compound & symmetry & case & theory & remark & specific surface energy [J/m^2] \\
\hline
tetragonal IrZr$_2$(101) & I4/mcm, No. 140 & outermost layer Zr, subsurface Ir & r2SCAN meta-GGA & - & 1.87 \\
monoclinic Ba$_2$SiTe$_2$Se$_2$(001) & P2$_1$/m, No. 11 & outermost layer Ba, subsurface Te & r2SCAN+rVV10 & - & 0.45 \\
SrIn4 & I4/mmm & (112) surface, ending in In over SrIn2 & r2SCAN meta-GGA & - & 0.44 \\
YIrO5 & C2/c & (001) surface, ending in half a plane of YO over O & r2SCAN meta-GGA & - & 0.89 \\
K2AgTaS4 & Fddd & (001) surface, ending in K over 2 S & r2SCAN+rVV10 & - & 0.21 \\
kappa-phase Mo$_4$Zr$_9$B(10$\bar{1}$1) & - & outermost layer a half layer of Mo, subsurface Zr & r2SCAN meta-GGA & - & 2.15 \\
ScPd2Zn2 & C2/m & (100) surface, ending in half a plane of Sc over Pd & r2SCAN meta-GGA & - & 1.42 \\
trigonal Cr$_2$N (dichromium nitride) & P$\bar{3}$1m, No. 162 & (10$\bar{1}$0)-oriented surface, outermost layer a half layer of Cr$_2$N, subsurface Cr$_2$N and Cr$_2$N & r2SCAN meta-GGA & - & 2.18 \\
Yb3AuIn3Ge2 & P-62m & (10-10) surface, ending in Yb over Ge & r2SCAN meta-GGA & - & 0.88 \\
monoclinic NbO$_2$ (niobium dioxide) & C2/m, No. 12 & (100)-oriented surface, outermost layer O, subsurface Nb & r2SCAN meta-GGA & - & 1.05 \\
tetragonal InCo$_2$U$_2$(201) & P4/mbm, No. 127 & outermost layer Co, subsurface U & r2SCAN meta-GGA & - & 1.18 \\
Sr5YSe6 & C2/m & (131) surface, ending in Se over Sr5YSe4 & r2SCAN+rVV10 & - & 0.56 \\
orthorhombic LuTe$_3$ (lutetium tritelluride) & Cmcm, No. 63 & (010)-oriented surface, outermost layer 2 Te, subsurface Lu & r2SCAN+rVV10 & - & 0.19 \\
La3MoO7 & P212121 & (010) surface, ending in O over O (out of 3 O), half a plane of La2Mo2, 2 O (out of 3 O), La4O6, O, 3 O and La2Mo2 & r2SCAN+U & - & 1.05 \\
monoclinic DyK$_3$As$_2$S$_8$(11$\bar{1}$) & C2/c, No. 15 & outermost layer a half layer of K, subsurface a half layer of K, a half layer of K and S & r2SCAN+rVV10 & - & 0.28 \\
tavorite iron fluorosulfate(001) & C2/c, No. 15 & outermost layer a half layer of Fe, subsurface O & r2SCAN+U & - & 0.72 \\
tetragonal AlCuPt$_2$(001) & P4/mmm, No. 123 & outermost layer a half layer of Pt, subsurface CuAl & r2SCAN meta-GGA & - & 2.20 \\
orthorhombic SrAl$_4$O$_7$ (strontium dialuminate) & Pmn2$_1$, No. 31 & (100)-oriented surface, outermost layer a half layer of SrO, subsurface Al & r2SCAN meta-GGA & - & 1.50 \\
monoclinic CdGeAsP(010) & Cc, No. 9 & outermost layer CdAs, subsurface Ge & r2SCAN meta-GGA & - & 0.66 \\
tetragonal AlTiRh$_2$(001) & I4/mmm, No. 139 & outermost layer a half layer of Rh, subsurface TiAl & r2SCAN meta-GGA & - & 2.64 \\
triclinic V$_6$Fe$_4$Ca$_3$O$_{24}$(001) & P$\bar{1}$, No. 2 & outermost layer FeO$_2$, subsurface V & r2SCAN+U & - & 0.50 \\
LiNO3 & No. 167 & (0001) surface, top layer half a layer of Li, then NO3 & r2SCAN meta-GGA & - & 0.36 \\
monoclinic Au$_2$Ca$_5$(001) & C2/c, No. 15 & outermost layer CaAu, subsurface Ca & r2SCAN meta-GGA & - & 0.67 \\
tetragonal MnCuTeO$_6$(110) & P4$_2$nm, No. 102 & outermost layer 3 O, subsurface Cu$_2$Mn$_2$Te$_2$O$_6$ & r2SCAN meta-GGA & - & 0.87 \\
orthorhombic GeS (germanium monosulfide) & Pmma, No. 51 & (103)-oriented surface, outermost layer S, subsurface Ge, S and Ge & r2SCAN+rVV10 & - & 0.31 \\
rutile ruthenium dioxide(100) & - & outermost layer O, subsurface Ru & r2SCAN meta-GGA & - & 1.73 \\
monoclinic PdNa$_2$O$_3$(001) & C2/m, No. 12 & outermost layer a half layer of Na, subsurface 3 O & r2SCAN meta-GGA & The ionisation energy lies outside the usual range, so it may be wrong & 1.18 \\
(100)-oriented ZnB3O4(OH)3 surface & P21/c, #14 & O-terminated, with BH beneath & r2SCAN meta-GGA & - & 0.38 \\
monoclinic HfSc$_2$P$_3$(10$\bar{1}$) & C2/m, No. 12 & outermost layer HfSc2P3, subsurface HfSc2P3 & r2SCAN meta-GGA & - & 0.84 \\
monoclinic Mo$_2$YCsO$_8$(10$\bar{1}$) & P2/c, No. 13 & outermost layer a half layer of O, subsurface O & r2SCAN meta-GGA & - & 0.39 \\
monoclinic ZrBaSi$_2$O$_7$(010) & P2$_1$/c, No. 14 & outermost layer Zr, subsurface Ba & r2SCAN meta-GGA & - & 1.34 \\
rhombohedral Ir$_3$ScSi$_7$(0001) & R$\bar{3}$c, No. 167 & outermost layer a half layer of Sc, subsurface 3 Si & r2SCAN meta-GGA & - & 1.78 \\